Simulation summary

When an amorphous solid of 38.7% Si3N4, 61.3% AlN by moles is calculated with r2SCAN+rVV10 (remark: a learned potential made the glass), the isochoric specific heat capacity from harmonic phonons at 100 K is 0.167 J g⁻¹ K⁻¹, the isochoric specific heat capacity from harmonic phonons at 150 K is 0.323 J g⁻¹ K⁻¹, the isochoric specific heat capacity from harmonic phonons at 200 K is 0.471 J g⁻¹ K⁻¹, the isochoric specific heat capacity from harmonic phonons at 250 K is 0.600 J g⁻¹ K⁻¹, the isochoric specific heat capacity from harmonic phonons at room temperature is 0.708 J g⁻¹ K⁻¹ and the isochoric specific heat capacity from harmonic phonons at 400 K is 0.866 J g⁻¹ K⁻¹. When glassy Sn0.74In0.15Zn0.11O1.815 is calculated with r2SCAN+rVV10 (remark: a learned potential made the glass), the isochoric specific heat capacity from harmonic phonons at 100 K is 0.161 J g⁻¹ K⁻¹, the isochoric specific heat capacity from harmonic phonons at 150 K is 0.239 J g⁻¹ K⁻¹, the isochoric specific heat capacity from harmonic phonons at 200 K is 0.300 J g⁻¹ K⁻¹, the isochoric specific heat capacity from harmonic phonons at 250 K is 0.345 J g⁻¹ K⁻¹, the isochoric specific heat capacity from harmonic phonons at room temperature is 0.379 J g⁻¹ K⁻¹ and the isochoric specific heat capacity from harmonic phonons at 400 K is 0.421 J g⁻¹ K⁻¹. We ran r2SCAN+rVV10 on glassy SrO-doped ZrO2 (19 mol% SrO) (remark: a learned potential made the glass) and found that its isochoric specific heat capacity from harmonic phonons at 100 K is 0.188 J g⁻¹ K⁻¹, its isochoric specific heat capacity from harmonic phonons at 150 K is 0.286 J g⁻¹ K⁻¹, its isochoric specific heat capacity from harmonic phonons at 200 K is 0.361 J g⁻¹ K⁻¹, its isochoric specific heat capacity from harmonic phonons at 250 K is 0.416 J g⁻¹ K⁻¹, its isochoric specific heat capacity from harmonic phonons at room temperature is 0.455 J g⁻¹ K⁻¹ and its isochoric specific heat capacity from harmonic phonons at 400 K is 0.503 J g⁻¹ K⁻¹. When glassy In0.61Al0.39O1.5 is calculated with r2SCAN+rVV10 (remark: a learned potential made the glass), the isochoric specific heat capacity from harmonic phonons at 500 K is 0.526 J g⁻¹ K⁻¹ and the isochoric specific heat capacity from harmonic phonons at 600 K is 0.546 J g⁻¹ K⁻¹. We ran r2SCAN+rVV10 on glassy Sb54Te46 (remark: a learned potential made the glass) and found that its isochoric specific heat capacity from harmonic phonons at 500 K is 0.199 J g⁻¹ K⁻¹ and its isochoric specific heat capacity from harmonic phonons at 600 K is 0.199 J g⁻¹ K⁻¹. We ran r2SCAN+rVV10 on amorphous Al67B33 oxynitride with 38% N (remark: a learned potential made the glass) and found that its isochoric specific heat capacity from harmonic phonons at 100 K is 0.218 J g⁻¹ K⁻¹, its isochoric specific heat capacity from harmonic phonons at 150 K is 0.391 J g⁻¹ K⁻¹, its isochoric specific heat capacity from harmonic phonons at 200 K is 0.551 J g⁻¹ K⁻¹, its isochoric specific heat capacity from harmonic phonons at 250 K is 0.688 J g⁻¹ K⁻¹, its isochoric specific heat capacity from harmonic phonons at room temperature is 0.802 J g⁻¹ K⁻¹ and its isochoric specific heat capacity from harmonic phonons at 400 K is 0.968 J g⁻¹ K⁻¹. When glassy Si0.91Zr0.09OxNy (N/(N+O) = 0.39) is calculated with r2SCAN+rVV10 (remark: a learned potential made the glass), the isochoric specific heat capacity from harmonic phonons at 500 K is 0.882 J g⁻¹ K⁻¹ and the isochoric specific heat capacity from harmonic phonons at 600 K is 0.942 J g⁻¹ K⁻¹. When amorphous As31Si11Se31S27 is calculated with r2SCAN+rVV10 (remark: a learned potential made the glass), the isochoric specific heat capacity from harmonic phonons at 100 K is 0.245 J g⁻¹ K⁻¹, the isochoric specific heat capacity from harmonic phonons at 150 K is 0.306 J g⁻¹ K⁻¹, the isochoric specific heat capacity from harmonic phonons at 200 K is 0.343 J g⁻¹ K⁻¹, the isochoric specific heat capacity from harmonic phonons at 250 K is 0.365 J g⁻¹ K⁻¹, the isochoric specific heat capacity from harmonic phonons at room temperature is 0.379 J g⁻¹ K⁻¹ and the isochoric specific heat capacity from harmonic phonons at 400 K is 0.395 J g⁻¹ K⁻¹. When non-crystalline Fe58B35Co7 is calculated with r²SCAN (remark: a learned potential made the glass), the isochoric specific heat capacity from harmonic phonons at 100 K is 0.221 J g⁻¹ K⁻¹, the isochoric specific heat capacity from harmonic phonons at 150 K is 0.335 J g⁻¹ K⁻¹, the isochoric specific heat capacity from harmonic phonons at 200 K is 0.412 J g⁻¹ K⁻¹, the isochoric specific heat capacity from harmonic phonons at 250 K is 0.464 J g⁻¹ K⁻¹, the isochoric specific heat capacity from harmonic phonons at room temperature is 0.500 J g⁻¹ K⁻¹ and the isochoric specific heat capacity from harmonic phonons at 400 K is 0.544 J g⁻¹ K⁻¹. We ran r2SCAN+rVV10 on glassy Al2O3-SiO2 (43.8 mol% SiO2, balance Al2O3) (remark: a learned potential made the glass) and found that its isochoric specific heat capacity from harmonic phonons at 100 K is 0.232 J g⁻¹ K⁻¹, its isochoric specific heat capacity from harmonic phonons at 150 K is 0.400 J g⁻¹ K⁻¹, its isochoric specific heat capacity from harmonic phonons at 200 K is 0.548 J g⁻¹ K⁻¹, its isochoric specific heat capacity from harmonic phonons at 250 K is 0.671 J g⁻¹ K⁻¹, its isochoric specific heat capacity from harmonic phonons at room temperature is 0.770 J g⁻¹ K⁻¹ and its isochoric specific heat capacity from harmonic phonons at 400 K is 0.912 J g⁻¹ K⁻¹. We ran r²SCAN on non-crystalline Fe44Co27Ta17Nb12 (remark: a learned potential made the glass) and found that its isochoric specific heat capacity from harmonic phonons at 500 K is 0.295 J g⁻¹ K⁻¹ and its isochoric specific heat capacity from harmonic phonons at 600 K is 0.297 J g⁻¹ K⁻¹. When amorphous W60B20N20 is calculated with r²SCAN (remark: a learned potential made the glass), the isochoric specific heat capacity from harmonic phonons at 100 K is 0.0969 J g⁻¹ K⁻¹, the isochoric specific heat capacity from harmonic phonons at 150 K is 0.126 J g⁻¹ K⁻¹, the isochoric specific heat capacity from harmonic phonons at 200 K is 0.147 J g⁻¹ K⁻¹, the isochoric specific heat capacity from harmonic phonons at 250 K is 0.162 J g⁻¹ K⁻¹, the isochoric specific heat capacity from harmonic phonons at room temperature is 0.174 J g⁻¹ K⁻¹ and the isochoric specific heat capacity from harmonic phonons at 400 K is 0.189 J g⁻¹ K⁻¹. We ran r2SCAN+rVV10 on amorphous Si72N28 at 2.377 g/cm³ (remark: a learned potential made the glass) and found that its isochoric specific heat capacity from harmonic phonons at 100 K is 0.245 J g⁻¹ K⁻¹, its isochoric specific heat capacity from harmonic phonons at 150 K is 0.412 J g⁻¹ K⁻¹, its isochoric specific heat capacity from harmonic phonons at 200 K is 0.546 J g⁻¹ K⁻¹, its isochoric specific heat capacity from harmonic phonons at 250 K is 0.647 J g⁻¹ K⁻¹, its isochoric specific heat capacity from harmonic phonons at room temperature is 0.724 J g⁻¹ K⁻¹ and its isochoric specific heat capacity from harmonic phonons at 400 K is 0.827 J g⁻¹ K⁻¹. When glassy Ta2O5-SiO2 (41.3 mol% SiO2, balance Ta2O5) is calculated with r2SCAN+rVV10 (remark: a learned potential made the glass), the isochoric specific heat capacity from harmonic phonons at 100 K is 0.141 J g⁻¹ K⁻¹, the isochoric specific heat capacity from harmonic phonons at 150 K is 0.207 J g⁻¹ K⁻¹, the isochoric specific heat capacity from harmonic phonons at 200 K is 0.258 J g⁻¹ K⁻¹, the isochoric specific heat capacity from harmonic phonons at 250 K is 0.298 J g⁻¹ K⁻¹, the isochoric specific heat capacity from harmonic phonons at room temperature is 0.330 J g⁻¹ K⁻¹ and the isochoric specific heat capacity from harmonic phonons at 400 K is 0.374 J g⁻¹ K⁻¹. When glassy Zn0.42Sn0.37In0.21O1.475 is calculated with r2SCAN+rVV10 (remark: a learned potential made the glass), the isochoric specific heat capacity from harmonic phonons at 100 K is 0.183 J g⁻¹ K⁻¹, the isochoric specific heat capacity from harmonic phonons at 150 K is 0.265 J g⁻¹ K⁻¹, the isochoric specific heat capacity from harmonic phonons at 200 K is 0.327 J g⁻¹ K⁻¹, the isochoric specific heat capacity from harmonic phonons at 250 K is 0.373 J g⁻¹ K⁻¹, the isochoric specific heat capacity from harmonic phonons at room temperature is 0.406 J g⁻¹ K⁻¹ and the isochoric specific heat capacity from harmonic phonons at 400 K is 0.447 J g⁻¹ K⁻¹. When glassy SiO2-B2O3-Al2O3 (16.2 mol% B2O3 and 8.8 mol% Al2O3, balance SiO2) is calculated with r2SCAN+rVV10 (remark: a learned potential made the glass), the isochoric specific heat capacity from harmonic phonons at 500 K is 1.02 J g⁻¹ K⁻¹ and the isochoric specific heat capacity from harmonic phonons at 600 K is 1.10 J g⁻¹ K⁻¹. We ran r2SCAN+rVV10 on glassy Ta2O5-TiO2-La2O3 (38.5 mol% Ta2O5 and 15.4 mol% La2O3, balance TiO2) (remark: a learned potential made the glass) and found that its isochoric specific heat capacity from harmonic phonons at 100 K is 0.151 J g⁻¹ K⁻¹, its isochoric specific heat capacity from harmonic phonons at 150 K is 0.223 J g⁻¹ K⁻¹, its isochoric specific heat capacity from harmonic phonons at 200 K is 0.279 J g⁻¹ K⁻¹, its isochoric specific heat capacity from harmonic phonons at 250 K is 0.321 J g⁻¹ K⁻¹, its isochoric specific heat capacity from harmonic phonons at room temperature is 0.352 J g⁻¹ K⁻¹ and its isochoric specific heat capacity from harmonic phonons at 400 K is 0.393 J g⁻¹ K⁻¹. We ran r2SCAN+rVV10 on glassy Si0.62Mg0.17Y0.11Al0.1OxNy (N/(N+O) = 0.56) (remark: a learned potential made the glass) and found that its isochoric specific heat capacity from harmonic phonons at 100 K is 0.207 J g⁻¹ K⁻¹, its isochoric specific heat capacity from harmonic phonons at 150 K is 0.350 J g⁻¹ K⁻¹, its isochoric specific heat capacity from harmonic phonons at 200 K is 0.476 J g⁻¹ K⁻¹, its isochoric specific heat capacity from harmonic phonons at 250 K is 0.581 J g⁻¹ K⁻¹, its isochoric specific heat capacity from harmonic phonons at room temperature is 0.667 J g⁻¹ K⁻¹ and its isochoric specific heat capacity from harmonic phonons at 400 K is 0.793 J g⁻¹ K⁻¹. We ran r2SCAN+rVV10 on glassy ZrO2-La2O3-SiO2-Y2O3 (25.2 mol% SiO2, 13.8 mol% La2O3 and 11.9 mol% Y2O3, balance ZrO2) (remark: a learned potential made the glass) and found that its isochoric specific heat capacity from harmonic phonons at 100 K is 0.187 J g⁻¹ K⁻¹, its isochoric specific heat capacity from harmonic phonons at 150 K is 0.281 J g⁻¹ K⁻¹, its isochoric specific heat capacity from harmonic phonons at 200 K is 0.353 J g⁻¹ K⁻¹, its isochoric specific heat capacity from harmonic phonons at 250 K is 0.406 J g⁻¹ K⁻¹, its isochoric specific heat capacity from harmonic phonons at room temperature is 0.444 J g⁻¹ K⁻¹ and its isochoric specific heat capacity from harmonic phonons at 400 K is 0.495 J g⁻¹ K⁻¹. We ran r2SCAN+rVV10 on glassy Se60Si19In14As7 (remark: a learned potential made the glass) and found that its isochoric specific heat capacity from harmonic phonons at 100 K is 0.213 J g⁻¹ K⁻¹, its isochoric specific heat capacity from harmonic phonons at 150 K is 0.258 J g⁻¹ K⁻¹, its isochoric specific heat capacity from harmonic phonons at 200 K is 0.284 J g⁻¹ K⁻¹, its isochoric specific heat capacity from harmonic phonons at 250 K is 0.300 J g⁻¹ K⁻¹, its isochoric specific heat capacity from harmonic phonons at room temperature is 0.309 J g⁻¹ K⁻¹ and its isochoric specific heat capacity from harmonic phonons at 400 K is 0.321 J g⁻¹ K⁻¹. We ran r2SCAN+rVV10 on glassy Hf0.79Ti0.21O2 (remark: a learned potential made the glass) and found that its isochoric specific heat capacity from harmonic phonons at 500 K is 0.364 J g⁻¹ K⁻¹ and its isochoric specific heat capacity from harmonic phonons at 600 K is 0.376 J g⁻¹ K⁻¹. When amorphous Fe76Si13B11 is calculated with r²SCAN (remark: a learned potential made the glass), the isochoric specific heat capacity from harmonic phonons at 100 K is 0.238 J g⁻¹ K⁻¹, the isochoric specific heat capacity from harmonic phonons at 150 K is 0.339 J g⁻¹ K⁻¹, the isochoric specific heat capacity from harmonic phonons at 200 K is 0.399 J g⁻¹ K⁻¹, the isochoric specific heat capacity from harmonic phonons at 250 K is 0.435 J g⁻¹ K⁻¹, the isochoric specific heat capacity from harmonic phonons at room temperature is 0.458 J g⁻¹ K⁻¹ and the isochoric specific heat capacity from harmonic phonons at 400 K is 0.485 J g⁻¹ K⁻¹. When glassy Nb2O5-HfO2 (37 mol% Nb2O5, balance HfO2) is calculated with r2SCAN+rVV10 (remark: a learned potential made the glass), the isochoric specific heat capacity from harmonic phonons at 500 K is 0.428 J g⁻¹ K⁻¹ and the isochoric specific heat capacity from harmonic phonons at 600 K is 0.443 J g⁻¹ K⁻¹. When glassy Y2O3-ZrO2-SiO2-HfO2 (26.9 mol% ZrO2, 13.4 mol% SiO2 and 10.4 mol% HfO2, balance Y2O3) is calculated with r2SCAN+rVV10 (remark: a learned potential made the glass), the isochoric specific heat capacity from harmonic phonons at 500 K is 0.512 J g⁻¹ K⁻¹ and the isochoric specific heat capacity from harmonic phonons at 600 K is 0.528 J g⁻¹ K⁻¹. When non-crystalline Co65Ni20P15 is calculated with r²SCAN (remark: a learned potential made the glass; some cells are partly ordered), the isochoric specific heat capacity from harmonic phonons at 500 K is 0.440 J g⁻¹ K⁻¹ and the isochoric specific heat capacity from harmonic phonons at 600 K is 0.445 J g⁻¹ K⁻¹. We ran r²SCAN on non-crystalline Fe76B14Zr10 (remark: a learned potential made the glass) and found that its isochoric specific heat capacity from harmonic phonons at 500 K is 0.448 J g⁻¹ K⁻¹ and its isochoric specific heat capacity from harmonic phonons at 600 K is 0.455 J g⁻¹ K⁻¹. We ran r2SCAN+rVV10 on amorphous C60H40 at 2.391 g/cm³ (remark: a learned potential made the glass; the glass is under strong stress) and found that its isochoric specific heat capacity from harmonic phonons at 500 K is 1.55 J g⁻¹ K⁻¹ and its isochoric specific heat capacity from harmonic phonons at 600 K is 1.82 J g⁻¹ K⁻¹. We ran r²SCAN on non-crystalline Fe45Co28B15Ta12 (remark: a learned potential made the glass) and found that its isochoric specific heat capacity from harmonic phonons at 500 K is 0.365 J g⁻¹ K⁻¹ and its isochoric specific heat capacity from harmonic phonons at 600 K is 0.370 J g⁻¹ K⁻¹. When glassy Al2O3-TiO2 (42.9 mol% Al2O3, balance TiO2) is calculated with r2SCAN+rVV10 (remark: a learned potential made the glass), the isochoric specific heat capacity from harmonic phonons at 100 K is 0.223 J g⁻¹ K⁻¹, the isochoric specific heat capacity from harmonic phonons at 150 K is 0.387 J g⁻¹ K⁻¹, the isochoric specific heat capacity from harmonic phonons at 200 K is 0.529 J g⁻¹ K⁻¹, the isochoric specific heat capacity from harmonic phonons at 250 K is 0.641 J g⁻¹ K⁻¹, the isochoric specific heat capacity from harmonic phonons at room temperature is 0.729 J g⁻¹ K⁻¹ and the isochoric specific heat capacity from harmonic phonons at 400 K is 0.846 J g⁻¹ K⁻¹. We ran r2SCAN+rVV10 on glassy Si0.7B0.3OxNy (N/(N+O) = 0.43) (remark: a learned potential made the glass) and found that its isochoric specific heat capacity from harmonic phonons at 500 K is 1.03 J g⁻¹ K⁻¹ and its isochoric specific heat capacity from harmonic phonons at 600 K is 1.11 J g⁻¹ K⁻¹. When non-crystalline Ta65Ni35 is calculated with r²SCAN (remark: a learned potential made the glass), the isochoric specific heat capacity from harmonic phonons at 500 K is 0.177 J g⁻¹ K⁻¹ and the isochoric specific heat capacity from harmonic phonons at 600 K is 0.178 J g⁻¹ K⁻¹. When amorphous Hf69Lu24Zr7 oxide is calculated with r2SCAN+rVV10 (remark: a learned potential made the glass), the isochoric specific heat capacity from harmonic phonons at 500 K is 0.321 J g⁻¹ K⁻¹ and the isochoric specific heat capacity from harmonic phonons at 600 K is 0.331 J g⁻¹ K⁻¹.